Computed values

Calculations on the (210) surface of ZrCuGe (space group Pnma) with r²SCAN yield a surface energy per unit area of 1.59 J m⁻².
Calculations on B2 LaMg (space group Pm-3m) with r²SCAN yield an average vacancy-set energy of 1.49 eV.
Calculations on Rb2CrO4 (space group Pnma) with r²SCAN yield a bulk modulus B0 of 28 GPa.
With r²SCAN, we obtain for Mg2Co3O8 (space group R-3m) an elongation of the equilibrium morphology of 1, an equilibrium morphology flatness of 1.36, a mean specific surface energy of the Wulff polyhedron of 1.285 J m⁻², a formation energy at a particle size of 5 nm of -1.593 eV atom⁻¹ and a Wulff shape sphericity Ψ of 0.94.
With r²SCAN, we obtain for the (001) surface of Be8PbSn7As12P4 (space group P1) (remark: perhaps lowered by a distortion) a surface energy per unit area of 0.87 J m⁻².
Calculations on La3Si4 (space group Immm) with r²SCAN (remark: the magnetic order is undecided) yield a total magnetic moment per atom of 0.09 μ_B/atom.
With r²SCAN, we obtain for TaNb4B4 (space group I4/m) a total magnetic moment per atom of 0.00 μ_B/atom.
Calculations on Sn3WO6 (space group C2/c) with HSE06 yield an atomic volume of 16.8 Å3/atom.
With r²SCAN with spin-orbit coupling, ΔSCF scaled to measurement, we obtain for langasite-type La3Ga5SnO14 (ion: Bi3+) a position of the A absorption band of Bi³⁺ of 4.284 eV and a Bi³⁺ emission band position of 3.46 eV.
With r²SCAN+rVV10, we obtain for Ba2Ca2Bi3 (space group C2/m) a formation energy per atom of -1.09 eV atom⁻¹.
With r²SCAN, we obtain for Bi2Nb3S6 (space group P6_3/mcm) (remark: with most of the surface rearranged) an elongation of the equilibrium morphology of 1, an equilibrium morphology flatness of 2.08, a mean specific surface energy of the Wulff polyhedron of 0.66 J m⁻² and a formation energy at a particle size of 5 nm of -0.923 eV atom⁻¹.
With the study of a defect (r²SCAN, against HSE06's band edges), we obtain for O(i) in Mg2AsN3 (space group Cmc2_1) a mid-gap defect formation energy in the most favourable chemical-potential limit of 4.75 eV and a ΔEf of the interstitial (EF at mid-gap, μ of the pure element) of 0.14 eV.